one hydrogen atom introduced into the amorphous Ru₅₀Ta₅₀ structure, highest transition state along the easiest infinite diffusion path in a single cell, Ta neighbor distances 1.79/1.81/1.82 Å by r2SCAN (remark: a learned potential made the glass) → H Bader charge -0.63 e, approximate partial atomic volume of hydrogen 3.4 Å3, largest shift in a host atom's position (one tantalum atom) 0.11 Å
oxygen vacancy in amorphous In–Ga–Zn–O (In:Ga:Zn = 5:1:6), per-site values, averaged by HSE06 (relaxed in HSE06) (remark: a learned potential made the glass; not checked against measurements) → lowest single-hop vacancy migration barrier, charge +2 0.53 eV
Ce-doped o-ZrO₂ (Pca2₁) at 12.5% cation substitution with clustered dopants, 0 GPa, relaxed Zr₂₈Ce₄O₆₄ supercell, single domain, 1-axis on the long axis, 3-axis on the polarization vector as defined from cubic fluorite by r²SCAN+rVV10 (remark: not checked against measurements) → elastic tensor component C44 81 GPa, elastic tensor component C55 78 GPa, elastic tensor component C66 111 GPa
hydroxylated α-cristobalite SiO₂(101) (single silanols, 4.9 OH/nm²), C atom (in C8H21HfN2O2; bonded to 3 H and C; one of 2 alike) of the adsorbed product of the step O-Hf(NEtMe)3* + glycol → O-Hf(NEtMe)2(OCH2CH2OH)* + HNEtMe (earlier: Hf(NEtMe)4 binds at O-H and loses NEtMe as HNEtMe), adsorbed at an areal density of 0.61/nm² by HSE06 ΔSCF on r²SCAN+rVV10 geometries (remark: its lab check passed, but had no case like this; the product may have lower forms) → BE(C 1s) relative to E_vac of the surface prior to adsorption (single-line experimental calibration) 289.91 eV
gas-phase reaction e + HfH₂Cl → HfH₂ + Cl⁺ + 2e by B2GP-PLYP-D3(BJ)//ωB97X-D3(BJ) (remark: not checked against measurements) → thermochemical threshold at 0 K 18.41 eV
the reaction MoOF* → MoF* + O* on Mo(110) precovered with 7.1 N per nm², 1.12 nm² cell by RPBE//rev-vdW-DF2 (remark: the barrier may be too high, as the path starts above the reactants' lowest state; the saddle has no imaginary mode on a rigid slab) → coverage-induced shift of the transition-state energy from its clean-surface value, both relative to the gas phase 0.45 eV
ZnInGaO₄ [R3m], cadmium incorporated on the indium sublattice (Cd(In)), best-case growth conditions for incorporation, μ_Cd = -1.54 eV and μ_In = -2.98 eV with the elemental standard states as zero by r²SCAN with HSE06 band edges (remark: not checked against measurements) → charge-state +1 formation energy (E_F at the VB maximum) 2.66 eV, charge-state -1 formation energy (E_F at the VB maximum) 2.80 eV, defect formation energy E^f for a mid-gap Fermi level 1.29 eV
β-Si₃N₄, aluminum incorporated on the silicon sublattice (Al(Si)), charge 0, spin 1/2, about Cs symmetry, nucleus: Si with 4 N at 1.72 to 1.77 Å, 1.77 Å from the atom with the most spin, mean of 2 alike by PBEsol on HSE06 geometries → integrated spin magnetization in the atom's Voronoi volume 0.002 electrons
Al [Fm-3m], Mg on Al's site by r²SCAN + defect scattering theory → residual resistivity per atomic percent in the dilute limit 0.495 μΩ cm per at.%
Y_Hf at the head-to-tail 90° (011) DW in o-Hf₀.₅Zr₀.₅O₂ (Pca21), a twin that exchanges b and c, by the operation (a,c,b), cations ordered in planes that alternate along a, charge -1, defect at (0, 0, 0) of the non-polar parent's cell, one defect per 75 Å² of wall, wall moving with oxygen staying in its cation tetrahedron by r²SCAN on r²SCAN+rVV10 geometries (remark: not checked against measurements; the periodic cell distorts the wall's potential step; uncorrected for its images' field, which can attract the wall) → activation energy for the domain wall to step through the defect (easier direction) 0.000 eV, migration barrier for the domain-wall step through the defect, harder direction 0.190 eV, overall DW propagation barrier across the defect site (easier direction) 0.233 eV, overall activation energy for the domain wall to cross the defect, harder direction 0.293 eV
supported Ir_5 cluster on a single layer of WSe₂, most favorable adsorption geometry found, cluster unreacted with the surface by rev-vdW-DF2 (remark: the same calculation in r2SCAN+rVV10 missed its lab check) → −E_form per atom of the adsorbed cluster, relative to isolated adatoms (positive = stable) 1.86 eV, single-atom removal energy, referenced to an isolated adatom on the surface 3.21 eV, E_f/atom, referenced to the bulk metal 3.01 eV, binding energy per atom relative to free atoms (positive = bound) 4.70 eV
interstitially dissolved oxygen at the asymmetric 77° boundary between (9 5̄ 4̄ 3̄) and (3̄ 8 5̄ 7̄) facing planes in hcp ruthenium, rank 1 among 116 sites, lowest MLIP energy first, solute density 1.09 nm⁻² by PBEsol (remark: not checked against measurements) → energy of segregation from the most favorable bulk Ru site (negative for exothermic segregation) -2.33 eV